Calculated properties

[PBE+D3] Au3PS3 (space group R3c) (remark: doubtful): electron effective mass m* = 0.38 m0